Calculations on the (100) face of ordered Ga0.8Al0.2P0.2Sb0.8 (space group Imm2) (slab thickness = 4.2 Å) with rev-vdW-DF2 yield an EA of 4.3 eV.
Calculations on the (010) face of magnesium silver indium selenide (Mg2AgInSe4) (space group Cm) (slab thickness = 8.5 Å) with hybrid DFT (HSE06) yield an EA of 4.0 eV.
Calculations on the (001) face of tin germanide (Sn3Ge4) (space group C2/m) (12.8 Å thick hydrogen-passivated film) with DFT (r2SCAN) yield an EA of 3.9 eV.
With DFT (LDA), we obtain for a 2D sheet of chromium gallium selenide (CrGaSe3) (space group P21/m) (1L nanosheet) an EA of 5.0 eV.
Calculations on the (010) surface of KLiBr2 (space group Cmcm) (14.5 Å film) with DFT-PBEsol yield an EA of 2.5 eV.
Calculations on the (11-20) face of iridium trifluoride (space group R-3c) (slab thickness = 9.9 Å) with DFT-PBEsol yield an EA of 6.4 eV.
With DFT (r2SCAN), we obtain for the (010) face of lead cadmium tin telluride (PbCdSn2Te4) (space group C2/m) (slab thickness = 11.1 Å) an EA of 4.1 eV.
With hybrid DFT (HSE06), we obtain for the (11-20) surface of CdHgS2 (space group P3m1) (4.1 Å film) an EA of 3.6 eV.
With WC, we obtain for the (100) face of ordered Mg0.4Cd0.6Se0.4Te0.6 (space group I-4m2) (slab thickness = 8.9 Å) an EA of 3.9 eV.
Calculations on the (010) face of Cu2S3SiTeZn (space group Cm) (slab thickness = 3.8 Å) with hybrid DFT (HSE06) yield an EA of 3.4 eV.
With rVV10, we obtain for a sheet of ZrSnPtS6 (space group Cm) (2 layers) an EA of 5.3 eV.
Calculations on the (11-20) surface of MgZn2N2 (space group P-3m1) (8.3 Å film) with HISS yield an EA of 3.7 eV.
Calculations on the (100) face of Ag2I4Te (space group I4/m) (slab thickness = 12.0 Å) with N12-SX yield an EA of 4.6 eV.
Calculations on the (100) face of BCaNPd (space group P4/nmm) (slab thickness = 13.1 Å) with DFT (r2SCAN) yield an EA of 3.2 eV.
Calculations on the (101) surface of Ca4AlSn3 (space group I4/mcm) (10.6 Å film) with DFT-PBEsol yield an EA of 3.3 eV.
With DFT (r2SCAN), we obtain for the (100) face of Li-Ca-Bi compound LiCaBi (space group Pnma) (slab thickness = 7.7 Å) an EA of 2.8 eV.
With rVV10, we obtain for a sheet of ScInSnF6 (space group P3) (1 layer) (remark: doubtful) an EA of 3.8 eV.
With hybrid DFT (HSE06), we obtain for a sheet of MnTeMoO6 an EA of 4.4 eV.
With DFT-PBEsol, we obtain for the (110) face of Sc4SeTe4 (space group C2/m) (slab thickness = 3.8 Å) an EA of 4.1 eV.
With DFT (r2SCAN), we obtain for the (110) face of rubidium cobalt nickel sulfide (Rb2Co2NiS4) (space group Fmmm) (slab thickness = 7.3 Å) an EA of 3.5 eV.
Calculations on the (010) surface of ScWN3 (space group P21/m) (3.5 Å film) with DFT (r2SCAN) yield an EA of 2.9 eV.
With optB88-vdW, we obtain for a sheet of HfZrTiS6 (space group Cm) (1 layer) an EA of 5.9 eV.
With DFT (r2SCAN), we obtain for the (100) face of potassium gold bromide (KAuBr3) (space group C2/m) (slab thickness = 5.4 Å) an EA of 4.9 eV.
With DFT (r2SCAN), we obtain for a 2D sheet of Pt3S2Se6Sn (remark: doubtful) an EA of 4.7 eV.
With DFT (r2SCAN), we obtain for the (100) surface of Pb5S4Se (space group I4/m) (9.4 Å film) an EA of 3.3 eV.
With DFT (LDA), we obtain for the (001) surface of BeP2 (space group P21/c) (10.3 Å film) an EA of 5.0 eV.
Calculations on the (001) face of tin selenide (Sn3Se4) (space group C2/m) (slab thickness = 6.2 Å) with DFT-PBEsol yield an EA of 4.1 eV.
With hybrid DFT (HSE06), we obtain for a slab model of the (110) surface of lithium calcium cobalt hydride (LiCaCoH6) (roughly 9 angstroms thick) an EA of 2.2 eV.
With AM05, we obtain for the (110) face of ordered Sr0.75Ca0.25S (space group P4/mmm) (slab thickness = 8.8 Å) an EA of 1.5 eV.
With mBEEF, we obtain for the (100) face of GaIn2PSb2 (space group I-4m2) (slab thickness = 6.6 Å) an EA of 4.6 eV.
Calculations on the (001) surface of BaAs2P (space group C2/m) (9.0 Å film) with DFT-PBEsol yield an EA of 2.3 eV.
With BEEF-vdW, we obtain for the (010) face of FSeTl3 (space group P21/m) (slab thickness = 8.5 Å) an EA of 2.8 eV.